Crystal, Space group, System, Theory, Remark, Result
Mn6Fe3Co2Ni, Cm, +1.5% biaxial strain in the (001) plane, HSE06 hybrid DFT, -, electronic DOS in a window of about ±0.4 eV centered on the Fermi energy 0.753 states/eV per atom; strain energy per atom 7.898 meV per atom; mean in-plane stress σ∥ (positive = tensile) 8.179 GPa
Mo6Ni7, R-3m, +3% uniaxial strain along [1-100], v2-sregTM, -, electronic DOS in a window of about ±0.4 eV centered on the Fermi energy 1.197 states/eV per atom
Sc3CoRh2Pt6, C2/m, -3.6% biaxial strain in the (001) plane, DFT-LDA, -, electronic DOS in a window of about ±0.4 eV centered on the Fermi energy 0.892 states/eV per atom; spin polarization ratio near the Fermi energy -13.11 %; largest on-site spin moment 0.894 μ_B
BiNi2F9, P321, -, MS0, -, electronic DOS in a window of about ±0.4 eV centered on the Fermi energy 0.151 states/eV per atom; spin polarization ratio near the Fermi energy 97.04 %; largest on-site spin moment 1.063 μ_B
Co3PtN, P-4m2, -, optB88-vdW, not the ground state, electronic DOS in a window of about ±0.4 eV centered on the Fermi energy 1.688 states/eV per atom; largest on-site spin moment 0.969 μ_B
ordered Hf0.25Zr0.25Ti0.5NiSi, Cm, "+2.4% uniaxial strain along [100], other dimensions held", v2-sregTM, -, electronic DOS in a window of about ±0.4 eV centered on the Fermi energy 0.673 states/eV per atom
Y7LuC3N, R3m, at 3 GPa, r2SCAN meta-GGA, -, electronic DOS in a window of about ±0.4 eV centered on the Fermi energy 0.663 states/eV per atom
W7Co6, R-3m, +2.4% biaxial strain in the (10-10) plane, r2SCAN+SOC, -, electronic DOS in a window of about ±0.4 eV centered on the Fermi energy 0.865 states/eV per atom
TiNb11, Immm, at 8 GPa, r2SCAN meta-GGA, -, electronic DOS in a window of about ±0.4 eV centered on the Fermi energy 1.341 states/eV per atom
CaGaSn, P63/mmc, -, BEEF-vdW, doubtful, electronic DOS in a window of about ±0.4 eV centered on the Fermi energy 0.183 states/eV per atom
L12 CrPd3, Pm-3m, -, DFT-LDA, -, electronic DOS in a window of about ±0.4 eV centered on the Fermi energy 1.166 states/eV per atom; largest on-site spin moment 2.659 μ_B
NbTiPt2S8, C2/m, -, HSE06 hybrid DFT, -, electronic DOS in a window of about ±0.4 eV centered on the Fermi energy 0.211 states/eV per atom